crystal	space group	observed	functional	result
sodium barium orthovanadate	Cmcm, #63	-	HSE06	theoretical bandgap 5.44 eV
Cr1 La1 O6 Te1	P$\bar{3}$1c, #163	-	a learned potential, Reuss's bound at 300 K, on a structure that the potential relaxed and DFT didn't	MLIP-predicted bulk modulus (Reuss average) at 300 K 145.9 GPa
Ge2SiO6	Cm	-	r2SCAN+rVV10	cell volume per atom 10.8 Å³ per atom
MnFeCoNi	F-43m	-	r2SCAN	enthalpy of formation -0.20 eV per atom
FLiBe	Fd$\bar{3}$m, #227	-	PBE	mass density 2.70 g cm⁻³; energy relative to competing phases 53 meV atom⁻¹; cohesive energy per atom 4.72 eV per atom
Cr1 Rh2 Sn1	Fm$\bar{3}$m, #225	-	r2SCAN	largest atomic magnetic moment 3.25 μ_B; magnetization 0.78 T; unsigned degree of spin polarisation at E$_{F}$ 84 %; ferromagnetic stabilization energy relative to the lowest competing magnetic order 39 meV per magnetic atom
F4 Hf1 O1 Rb2	P4/mmm, #123	-	DD-r2SCANH with spin-orbit coupling	DD-r²SCANH E$_{g}$(min. direct) − E$_{g}$(fundamental) 0.00 eV
Rb2CuFeF6	Fm-3m	-	r2SCAN	cell volume per atom 14.4 Å³ per atom
Ge1 Li2 O5 Ti1	P1, #1	-	r2SCAN	shear modulus 64 GPa; Young's modulus of elasticity 150 GPa
Ca2FeAlPO3	P4/nmm	-	r2SCAN	net spin moment 0.00 Bohr magnetons per atom
K1 Nb1 S3	Cmc2$_{1}$, #36	-	HSE06	theoretical bandgap 1.54 eV
Li2ZnB2	R-3m	-	r2SCAN	net spin moment 0.00 Bohr magnetons per atom
B2 RhAl	Pm-3m	-	PBE	net spin moment 0.00 Bohr magnetons per atom
vanadium monoxide	C2/m, #12	VO (face-centred cubic, Fm-3m): formation enthalpy -431.8 kJ/mol (298 K)	r2SCAN	enthalpy of formation -2.20 eV per atom
tantalum dioxychloride	Cmmm, #65	-	r2SCAN+rVV10	shear modulus 24 GPa; Young's modulus of elasticity 62 GPa
B1 Re3 Si2 Ta3	P$\bar{6}$2m, #189	-	r2SCAN	mass density 15.50 g cm⁻³; energy relative to competing phases -30 meV atom⁻¹; cohesive energy per atom 7.50 eV per atom; electronic density of states at the Fermi level N(E$_{F}$) 0.39 per eV per atom